Compound	Symmetry	Case	Theory	Result
β′-molybdenum trioxide	-	+4.5% [010]/[001] shear strain	PET-MAD-S 1.6 (machine-learned potential)	energy difference ΔE with respect to the unstrained lattice 6.866 meV/atom; σ_shear 2.183 GPa
titanium diselenide (TiSe2)	P42/mnm	-	CHGNet 0.3.0 (machine-learned potential)	min. optical phonon freq. at Γ (imag. as negative) -78.04 cm⁻¹